With PBEsol, we obtain for CoPt4 (I4/mmm, no. 139) (biaxially strained by -0.8% in the (001) plane) a volume of 14.1 Å³/atom. With r2SCAN, we obtain for Ta3Pb (I-42m, no. 121) (biaxially strained by -1.5% in the (110) plane) a lattice constant a of 10.58 Å, a lattice constant c of 5.615 Å, a density of 15.85 g/cm³, a mean distance to the nearest neighbour of 2.764 Å, a shortest distance from Ta to its first shell of neighbours of 2.655 Å and a longest distance from Ta to its first shell of neighbours of 3.074 Å. With r2SCAN, we obtain for VS2 (Pa-3, no. 205) (collinear uudd ordering) a magnetic moment of 0.00 μB/atom. With r2SCAN, we obtain for TaAg5Zn4 (P4/mmm, no. 123) a volume of 15.9 Å³/atom. Calculations on NiAl4 (I4/m, no. 87) (biaxially strained by -1.2% in the (001) plane) with PET-OMat-S (machine-learned potential) yield a volume of 14.4 Å³/atom. With PET-OMat-S (machine-learned potential), we obtain for Ca2RuRhO6 (C2/m, no. 12) a bulk modulus of 153 GPa. With MACE-MPA-0+D3(BJ) (machine-learned potential), we obtain for C17H22B10 (P-1, no. 2) (at 1.5 GPa) a lowest optical phonon at the zone centre (negative if imaginary) of 37.83 cm⁻¹. With PBEsol, we obtain for Gd2Co2B3C (P1, no. 1) (at 1.5 GPa) a longest distance from Gd to its first shell of neighbours of 3.101 Å and a change in volume of -0.974 %. Calculations on MgHgS2 (P3m1, no. 156) with PBEsol (remark: without LO-TO splitting) yield a highest zone-center phonon of 328 cm-1. With r²SCAN+rVV10, we obtain for IrCo5 (P-62m, no. 189) a volume of 11.3 Å³/atom. Calculations on V2SSe3 (Pmm2, no. 25) (same cell size and shape as Mo2SSe3) with EV93 yield a magnetic moment of 0.33 μB/atom. Calculations on Cs2SCl2Br4 (I4/mmm, no. 139) with LC-ωPBE yield a computed smallest direct gap of 7.200 eV. With HSE06, we obtain for Hg2Ge2SeS (P2_1/m, no. 11) a computed band gap of 0.00 eV. Calculations on Fe6BP2 (P-62m, no. 189) (NM calculation) with r2SCAN yield a lattice constant a of 5.516 Å, a lattice constant c of 3.356 Å, a density of 7.658 g/cm³ and a mean distance to the nearest neighbour of 2.149 Å. Calculations on TaZr2C (Cmmm, no. 65) with PET-OMat-S (machine-learned potential) yield a lowest optical phonon at the zone centre (negative if imaginary) of 129.2 cm⁻¹. Calculations on HfTiNi2Si2 (Amm2, no. 38) with MGGAC yield a computed band gap of 0.00 eV. With r2SCAN, we obtain for Y6ScGaN8 (P2/m, no. 10) ((001) in-plane biaxial strain of +3%, no out-of-plane cell relaxation) a hole mass (harmonic mean over directions) of 0.416 m_e, an energy relative to the unstrained cell of 30.65 meV/atom and a mean in-plane stress, positive in tension of 11.51 GPa. Calculations on Pb2Ge3Se5 (R-3m, no. 166) with HSE06 yield a computed band gap of 0.37 eV. With HSE03, we obtain for Ni3Pt4Cu (P4/mmm, no. 123) a magnetic moment of 0.58 μB/atom. Calculations on Ti3FeTe6 (R-3, no. 148) with v2-sregTM yield a density of states within about 0.2 eV of the Fermi level of 0.660 states/eV per atom. With mTASK, we obtain for Ba4Ga6O12S (I-43m, no. 217) a median energy of the optical transitions of 12.28 eV. Calculations on SrAl2S4 (I422, no. 97) with HSE06 yield a computed band gap of 4.97 eV. With SevenNet-l3i5 (machine-learned potential), we obtain for MnFeNi2 (Pmmm, no. 47) ([001] axis strained by +3%, remaining dimensions unchanged) (remark: not the ground state) an energy relative to the unstrained cell of 7.017 meV/atom and a uniaxial stress, positive in tension of 6.456 GPa. With HSE06, we obtain for CaCdGa3 (I-4m2, no. 119) a bulk modulus of 54 GPa.